crystal & symmetry & system & theory & remark & result & experiment \\
\hline
B2 RuAl & Pm-3m & (110) surface, 6.4 Å film & DFT-PBEsol & - & work function Φ 4.81 eV & - \\
(110)-oriented zircon-type ZrSiO4 surface & - & 4.6 Å thin film & MACE-MPA-0 (machine-learned potential) & - & surface energy σ 1.13 J m⁻² & - \\
(010)-oriented orthorhombic CoNi2Al3 surface & No. 65 & 12.3 Å thin film & EAM (force field) & - & surface energy σ 1.07 J m⁻² & - \\
cubic K2SbNbO6 & No. 225 & - & RPBE & - & atomic volume 13.5 Å3/atom & - \\
(100)-oriented orthorhombic TiRuO4 surface & No. 65 & 6.5 Å thin film & r2SCAN+D3(BJ) & - & ionization potential 5.82 eV & - \\
orthorhombic AlIn2GaAs2Sb2 & No. 25 & - & DFT-PBEsol & doubtful & Debye temperature from elastic constants 247.2 K & - \\
RuNiAl2 & P4/mmm & (110) surface, 4.2 Å film & DFT-PBE & doubtful: it includes the strain energy of another functional's geometry & surface energy σ 2.04 J m⁻² & - \\
thortveitite (Sc2Si2O7) & - & (110) face, 10.2 Å thin film & DFT-PBEsol & - & surface energy σ 0.96 J m⁻² & - \\
MoReS4 & C2/m & - & LDA (VWN) & - & near-Fermi-level density of states (DOS, window half-width ≈ 0.4 eV) 0.451 states/eV per atom & - \\
(110)-oriented tetragonal TaNbRu2 surface & No. 123 & 6.5 Å thin film & MACE-MPA-0 (machine-learned potential) & - & surface energy σ 2.18 J m⁻² & - \\
(110)-oriented tetragonal TiCo2Al surface & No. 123 & 6.2 Å thin film & vdW-DF-cx & - & work function Φ 4.41 eV & - \\
(110)-oriented cubic BN surface & - & 3.8 Å thin film & HSEsol & - & computed E_g 1.76 eV & bulk BN (zincblende, F-43m): band gap = 6.4 eV (300 K) \\